Simulation summary

DFT-LDA gives monoclinic Mg<sub>6</sub>SnZnO<sub>8</sub> in C2/m (remark: doubtful: it includes the strain energy of another functional's geometry) a ΔE<sub>f</sub> of -2.48 eV atom⁻¹. r2SCAN meta-GGA gives the (001) surface plane of fcc Pt (7.9 Å thick) a work function Φ of 5.70 eV. In the lab, Pt (Fm-3m) shows a work function of 5.3 eV (in vacuum). GGA-PBEsol predicts that vanadium on the W site in a sheet of WSe<sub>2</sub> (1 out of 12) has a work function Φ of 5.28 eV. GGA-PBEsol gives IrCoGe2 in P21 (remark: without LO-TO splitting) a highest optical phonon frequency at Γ of 285 cm⁻¹. GGA-PBEsol gives Li7Sn2 in Cmmm a mean density of states in a window of roughly ±0.4 eV centred on E<sub>F</sub> of 0.163 states/eV per atom. GGA-PBE gives chalcopyrite CuInTe<sub>2</sub> an a-axis length of 6.294 Å, a lattice parameter c of 12.64 Å, a theoretical density of 5.751 g/cc, an average nearest-neighbor distance of 2.672 Å and a shortest nearest-neighbor distance of 2.608 Å. Experimentally, it has a = 6.195, c = 12.39 Å (chalcopyrite) and a density of 6.1 g/cm³ (chalcopyrite). r2SCAN meta-GGA predicts that TaNbCN in Pmm2 has a mean density of states in a window of roughly ±0.2 eV centred on E<sub>F</sub> of 0.361 states/eV per atom. r2SCAN meta-GGA gives the (100) surface plane of tetragonal SnSb in I-4m2 (14.9 Å thick) a work function Φ of 4.25 eV.